Simulation summary

| crystal | symmetry | system | method | remark | result |
|---|---|---|---|---|---|
| C9H8BrNO2 | P-1, #2 | at 4 GPa | rVV10 | doubtful | effective mass of electrons 4.65 m0 |
| CaCrRh2 | P4/mmm, #123 | at 12 GPa | WC | - | net magnetic moment μ 0.5 μ_B/atom |
| Cd3HgS2Se2 | R3m | +0.8% biaxial strain in the (11-20) plane | r²SCAN | - | E_strained − E_unstrained 0.749 meV atom⁻¹; ⟨σ∥⟩ (tension positive) 0.655 GPa |
| C10H3Br2Cl2IN2 | P1, #1 | - | r²SCAN+rVV10 | - | computed bandgap 3.3 eV |
| NiZrO3 | R-3, #148 | - | GGA-PBEsol | - | average volume per atom 11 Å^3/atom |
| cubic lead hafnate | - | - | GGA-PBEsol | - | median of the optical transition energies 5.915 eV |
| Fe2Ga2S5 | P63/mmc, #194 | - | rev-vdW-DF2 | - | average volume per atom 17 Å^3/atom |
| 2H-CuAlO2 | P63/mmc | +2.4% uniaxial strain along [11-20] | GW (G0W0@PBEsol) | - | computed bandgap 3.0 eV |